InGaZnO4 (amorphous), O atom (of those within 4 Å) whose 1s level changes most at an O vacancy (charge 0)
functional: HSE06 on r²SCAN geometries
remark: such values missed their lab check; a learned potential made the glass; some sites may ionize in a larger cell; some sites include a lasting rearrangement of the glass
size of the quadrupole coupling C_Q of ¹⁷O (mean over the 6 sites where it's bonded to 2 In and 1 Ga): 4.44 MHz
size of the quadrupole coupling C_Q of ¹⁷O (mean over the 8 sites where it's bonded to 2 In, 1 Ga and 1 Zn): 3.13 MHz
size of the quadrupole coupling C_Q of ¹⁷O (mean over the 3 sites where it's bonded to 2 In and 2 Zn): 2.71 MHz
size of the quadrupole coupling C_Q of ¹⁷O (mean over the 3 sites where it's bonded to 3 In and 1 Ga): 2.66 MHz
size of the quadrupole coupling C_Q of ¹⁷O (mean over the 4 sites where it's bonded to 1 In and 2 Ga): 5.31 MHz
size of the quadrupole coupling C_Q of ¹⁷O (mean over the 7 sites where it's bonded to 1 In, 1 Ga and 1 Zn): 4.89 MHz